Relaxed structures from a DFT study of atomic O adsorbed on Al/Rh-terminated RhAl(110) precovered with 5.9 Al(CH3) per nm²

They can include metastable forms and reference structures, such as a clean host or a free molecule. Learned potentials proposed many of the starting structures, and made any amorphous part.

A slab (Al38C6H18ORh32), relaxed in rev-vdW-DF2 with the first 32 atoms held:
95
Lattice="10.3569 0 0 -3.4523 9.7646 0 0 0 25" pbc="T T F"
Rh 0.863 1.221 6
Al 3.452 1.221 6
Rh 6.042 1.221 6
Al 8.631 1.221 6
Al 0 3.662 6
Rh 2.589 3.662 6
Al 5.178 3.662 6
Rh 7.768 3.662 6
Rh -0.863 6.103 6
Al 1.726 6.103 6
Rh 4.315 6.103 6
Al 6.905 6.103 6
Al -1.726 8.544 6
Rh 0.863 8.544 6
Al 3.452 8.544 6
Rh 6.042 8.544 6
Al 0 0 8.114
Rh 2.589 0 8.114
Al 5.178 0 8.114
Rh 7.768 0 8.114
Rh -0.863 2.441 8.114
Al 1.726 2.441 8.114
Rh 4.315 2.441 8.114
Al 6.905 2.441 8.114
Al -1.726 4.882 8.114
Rh 0.863 4.882 8.114
Al 3.452 4.882 8.114
Rh 6.042 4.882 8.114
Rh -2.589 7.324 8.114
Al 0 7.324 8.114
Rh 2.589 7.324 8.114
Al 5.179 7.324 8.114
Rh 0.845 1.239 10.222
Al 3.447 1.198 10.236
Rh 6.054 1.22 10.238
Rh 2.608 3.63 10.188
Al 5.175 3.647 10.202
Al 0.014 3.683 10.25
Rh 7.782 3.663 10.207
Al 1.72 6.11 10.242
Rh 4.287 6.133 10.201
Al 6.902 6.136 10.215
Al -1.737 8.517 10.237
Rh 0.875 8.518 10.226
Al 3.448 8.549 10.241
Rh 5.995 8.584 10.217
Al 8.646 1.247 10.252
Rh -0.832 6.091 10.261
Al 3.512 4.832 12.236
Al 6.928 2.453 12.328
Rh 5.974 4.842 12.252
Al 8.464 4.952 12.325
Rh 7.629 7.388 12.254
Rh -0.85 9.735 12.313
Al 1.695 9.755 12.296
Al 0.064 0.009 12.357
Al 1.718 2.412 12.36
Rh 1.076 4.842 12.395
Al 5.16 7.277 12.418
Rh 7.801 0.035 12.469
Rh 4.322 2.394 12.462
Rh -0.853 2.557 12.465
Rh 2.575 7.366 12.461
Al -0.159 7.226 12.647
O -1.19 5.958 13.73
Al 3.315 1.06 14.328
Al 5.349 3.74 14.299
Al 8.877 1.225 14.377
Al -0.375 4.354 14.375
Al 2.135 5.886 14.36
Al 3.31 8.7 14.379
C 5.758 3.661 16.222
C 2.676 5.563 16.233
C 9.31 0.91 16.272
C 3.082 1.079 16.28
C -0.523 4.322 16.34
C 2.906 8.962 16.293
H 6.471 2.837 16.406
H 3.707 5.898 16.429
H -0.04 1.299 16.487
H 2.609 4.493 16.483
H 1.9 8.586 16.537
H 5.862 9.594 16.489
H 2.55 0.174 16.616
H 6.397 0.263 16.567
H 2.471 1.951 16.572
H 8.824 3.991 16.633
H 6.241 4.593 16.556
H -0.397 5.347 16.726
H 4.032 1.145 16.831
H 4.879 3.48 16.856
H 0.201 3.672 16.851
H 2.018 6.102 16.933
H 3.622 8.432 16.941
H 8.613 1.391 16.975

A slab (Al38C6H18ORh32), relaxed in rev-vdW-DF2 with the first 32 atoms held:
95
Lattice="10.3569 0 0 -3.4523 9.7646 0 0 0 25" pbc="T T F"
Rh 0.863 1.221 6
Al 3.452 1.221 6
Rh 6.042 1.221 6
Al 8.631 1.221 6
Al 0 3.662 6
Rh 2.589 3.662 6
Al 5.178 3.662 6
Rh 7.768 3.662 6
Rh -0.863 6.103 6
Al 1.726 6.103 6
Rh 4.315 6.103 6
Al 6.905 6.103 6
Al -1.726 8.544 6
Rh 0.863 8.544 6
Al 3.452 8.544 6
Rh 6.042 8.544 6
Al 0 0 8.114
Rh 2.589 0 8.114
Al 5.178 0 8.114
Rh 7.768 0 8.114
Rh -0.863 2.441 8.114
Al 1.726 2.441 8.114
Rh 4.315 2.441 8.114
Al 6.905 2.441 8.114
Al -1.726 4.882 8.114
Rh 0.863 4.882 8.114
Al 3.452 4.882 8.114
Rh 6.042 4.882 8.114
Rh -2.589 7.324 8.114
Al 0 7.324 8.114
Rh 2.589 7.324 8.114
Al 5.179 7.324 8.114
Rh 0.879 1.234 10.225
Al 3.445 1.226 10.197
Rh 6.062 1.203 10.222
Al 8.632 1.213 10.21
Rh 2.583 3.642 10.225
Al -0.004 3.665 10.204
Al 5.176 3.651 10.236
Rh 7.747 3.677 10.22
Rh -0.885 6.118 10.22
Al 1.734 6.104 10.21
Rh 4.327 6.101 10.246
Al 6.913 6.097 10.245
Rh 0.887 8.53 10.222
Al 3.459 8.539 10.237
Rh 6.047 8.533 10.246
Al -1.716 8.55 10.236
Rh 4.381 2.421 12.328
Al 6.904 2.435 12.328
Rh 9.445 2.401 12.278
Rh 0.885 4.942 12.278
Al 3.46 4.866 12.285
Al 0.006 7.326 12.328
Rh -0.821 9.709 12.328
Al -3.434 9.763 12.285
Al 1.729 9.763 12.33
Al -1.65 4.828 12.377
Al 5.183 7.32 12.363
Al 1.552 2.564 12.546
Rh 6.058 4.894 12.477
Rh 2.607 7.327 12.47
Rh 7.762 7.304 12.477
Rh 4.318 9.747 12.47
O 2.665 1.777 13.638
Al 8.81 1.352 14.312
Al 5.109 3.553 14.318
Al 1.663 5.89 14.312
Al -1.648 8.646 14.318
Al 6.994 6.04 14.405
Al 3.364 8.606 14.398
C 4.743 3.203 16.213
C -1.441 9.11 16.212
H 2.331 0.398 16.267
C 9.067 1.56 16.25
H 3.869 2.535 16.269
C 1.555 5.579 16.25
H -0.364 2.132 16.425
H 1.321 4.516 16.426
C 7.105 5.967 16.373
C 3.151 8.758 16.351
H 6.661 0.042 16.678
H 8.236 2.13 16.701
H 5.591 2.693 16.699
H 0.743 6.174 16.703
H 8.065 6.361 16.742
H 2.181 8.354 16.678
H -0.664 8.494 16.695
H 9.144 0.606 16.793
H 4.527 4.114 16.793
H 6.991 4.941 16.755
H 2.482 5.821 16.791
H 6.306 6.577 16.831
H -2.367 8.993 16.797
H 3.937 8.202 16.89

A slab (Al38C6H18Rh32), relaxed in rev-vdW-DF2 with the first 32 atoms held:
94
Lattice="10.3569 0 0 -3.4523 9.7646 0 0 0 25" pbc="T T F"
Rh 0.863 1.221 6
Al 3.452 1.221 6
Rh 6.042 1.221 6
Al 8.631 1.221 6
Al 0 3.662 6
Rh 2.589 3.662 6
Al 5.178 3.662 6
Rh 7.768 3.662 6
Rh -0.863 6.103 6
Al 1.726 6.103 6
Rh 4.315 6.103 6
Al 6.905 6.103 6
Al -1.726 8.544 6
Rh 0.863 8.544 6
Al 3.452 8.544 6
Rh 6.042 8.544 6
Al 0 0 8.114
Rh 2.589 0 8.114
Al 5.178 0 8.114
Rh 7.768 0 8.114
Rh -0.863 2.441 8.114
Al 1.726 2.441 8.114
Rh 4.315 2.441 8.114
Al 6.905 2.441 8.114
Al -1.726 4.882 8.114
Rh 0.863 4.882 8.114
Al 3.452 4.882 8.114
Rh 6.042 4.882 8.114
Rh -2.589 7.324 8.114
Al 0 7.324 8.114
Rh 2.589 7.324 8.114
Al 5.179 7.324 8.114
Rh 0.867 1.226 10.193
Al 3.449 1.223 10.205
Rh 6.063 1.199 10.226
Al 8.631 1.221 10.223
Al 0.004 3.659 10.205
Rh 2.586 3.657 10.193
Al 5.178 3.661 10.223
Rh 7.747 3.683 10.226
Rh -0.89 6.116 10.226
Al 1.726 6.103 10.223
Al -1.726 8.544 10.223
Rh 0.891 8.531 10.226
Rh 4.32 6.109 10.253
Al 6.905 6.102 10.255
Al 3.452 8.544 10.256
Rh 6.037 8.537 10.253
Al 0.014 0.018 12.304
Al 6.905 2.441 12.323
Rh 9.49 2.413 12.287
Rh 4.32 2.468 12.287
Rh 0.888 4.895 12.287
Al 3.44 4.863 12.304
Al 0.001 7.323 12.323
Rh -0.887 9.752 12.287
Al 5.101 0.054 12.387
Al -1.648 4.827 12.386
Al 5.179 7.323 12.373
Rh 7.758 0.002 12.484
Al 1.726 2.441 12.477
Rh 6.052 4.879 12.484
Rh -2.583 7.315 12.484
Rh 2.584 7.332 12.484
Al 8.788 1.386 14.314
Al 5.024 3.494 14.314
Al 1.622 5.899 14.314
Al -1.62 8.746 14.314
Al 7.005 6.032 14.405
Al 3.356 8.612 14.405
C 9.034 1.607 16.254
C 4.786 3.27 16.255
C 1.495 5.594 16.254
C -1.488 9.044 16.255
H 2.276 0.321 16.439
H -0.437 2.237 16.436
H 3.908 2.629 16.439
H 1.196 4.549 16.435
C 7.177 5.911 16.364
C 3.192 8.728 16.365
H 6.711 0.005 16.714
H 8.168 2.117 16.711
H 5.659 2.771 16.709
H 7.109 4.868 16.71
H 0.726 6.24 16.711
H -2.22 6.321 16.709
H 2.233 8.315 16.714
H -0.726 8.388 16.709
H 9.173 0.655 16.788
H 4.637 4.22 16.789
H 2.439 5.779 16.789
H -2.434 8.868 16.789
H 6.377 6.477 16.873
H 3.994 8.162 16.87
